## Ti2CSn MAX phase (P63/mmc), neutral point defect C(i), 32-atom supercell, +1.6% in-plane biaxial strain, (0001)-oriented in the ordered crystal's frame
PBEsol results
largest shift of a host atom: 0.650 Å

## Hg3Zn3Se3Te2S (P31m), neutral point defect Hg(i), 36 atoms per supercell
r2SCAN results
largest shift of a host atom: 0.713 Å

## ordered Sn0.25Ge0.75 (P3m1), neutral point defect Ge(i), 36 atoms per supercell
PBEsol results
remark: doubtful: the cell, or its vacuum, may be too small for this result
largest shift of a host atom: 2.228 Å

## HfZrGe2O8 (I-4), neutral O vacancy (site 1 of 2), 24-atom cell
PBE results
largest shift of a host atom: 0.321 Å

## cubic zirconia, neutral point defect Li(i), 24 atoms per supercell
PBE results
largest shift of a host atom: 0.084 Å

## ordered Sn0.2Si0.8C (P3m1), neutral point defect Si(i), 30 atoms per supercell
PBE results
largest shift of a host atom: 0.329 Å

## cristobalite-type boron phosphate, neutral point defect B(i), 30 atoms per supercell
PBE results
largest shift of a host atom: 1.508 Å

## Mn5Si3-type pentaniobium trisilicide, neutral point defect Nb(i), 32 atoms per supercell
PBE results
largest shift of a host atom: 0.506 Å

## Y2TeO6 (R-3), neutral point defect Te(i), 36 atoms per supercell
PBEsol results
largest shift of a host atom: 0.341 Å

## corundum-type gallium oxide, neutral point defect O(i), 40 atoms per supercell
PBEsol results
largest shift of a host atom: 0.732 Å

## ordered Zr0.5Ti0.5O2 (Pmma), neutral point defect O(i), 48 atoms per supercell
PBEsol results
largest shift of a host atom: 0.456 Å

## theta-tantalum nitride, neutral point defect N(i), 36 atoms per supercell
PBE results
largest shift of a host atom: 0.634 Å

## In2AlGaN4 (Pm), neutral point defect In(i), 32 atoms per supercell
LDA results
largest shift of a host atom: 1.895 Å

## L12 Cu3Au (Pm-3m), neutral point defect H(i), 32 atoms per supercell
r2SCAN results
largest shift of a host atom: 0.033 Å

## alumotantite (aluminum tantalate), neutral point defect H(i), 48 atoms per supercell
r2SCAN results
largest shift of a host atom: 0.198 Å

## Si3Ge (Imm2), neutral Ge interstitial, 32-atom cell
r2SCAN results
largest shift of a host atom: 0.145 Å

## Bi3SbTe6 (Cm), neutral Te interstitial, 30-atom cell
r2SCAN+D3(BJ) results
largest shift of a host atom: 1.116 Å

## SnGe4Si7 (P1), neutral point defect Si(i), 24 atoms per supercell
r2SCAN results
largest shift of a host atom: 1.610 Å

## Li6ZnCl8 (Fm-3m), neutral point defect F(i), 30 atoms per supercell
PBE results
largest shift of a host atom: 1.169 Å

## PdTeSe (P3m1), neutral point defect Pd(i), 27 atoms per supercell
PBEsol results
largest shift of a host atom: 0.310 Å

## NbWTi2O8 (Cm), neutral point defect Vac(O) (site 8 of 8), 36 atoms per supercell
r2SCAN results
largest shift of a host atom: 0.698 Å

## strontium hydride bromide (SrHBr) (P4/nmm), neutral point defect Br(i), 24 atoms per supercell
r2SCAN results
remark: doubtful: a label or description may not fit the structure that was computed
largest shift of a host atom: 3.016 Å

## Al2AsPO8 (P222), neutral O interstitial, 24-atom cell
PBE+D3(BJ) results
largest shift of a host atom: 1.073 Å

## Sn2GeSiO8 (C2), neutral Ge interstitial, 24-atom cell
PBEsol results
largest shift of a host atom: 0.805 Å

## TiSiC2 (P3m1), neutral O interstitial, 36-atom cell
PBE results
largest shift of a host atom: 0.547 Å

## HfZrC2 (R-3m), neutral Zr interstitial, 28-atom cell
PBEsol results
largest shift of a host atom: 0.431 Å

## Ti3MoAl8 (Imm2), neutral point defect B(i), 24 atoms per supercell
PBEsol results
largest shift of a host atom: 0.174 Å

## HfSi5N8 (I-4), neutral point defect Vac(N) (next to 2 Si), 28 atoms per supercell
r2SCAN results
largest shift of a host atom: 0.327 Å

## β-tin nitride, neutral point defect N(i), 28 atoms per supercell
PBEsol results
largest shift of a host atom: 2.665 Å

## Sn2GeSi3N8 (Pm), neutral N vacancy (site 2 of 8), 28-atom cell
PBE results
largest shift of a host atom: 0.218 Å

## Cu2ScGaO4 (P-3m1), neutral O interstitial, 32-atom cell
PBE results
largest shift of a host atom: 0.390 Å

## HfSnSiGeO8 (I-4m2), neutral point defect H(i), 24 atoms per supercell
r2SCAN results
largest shift of a host atom: 0.457 Å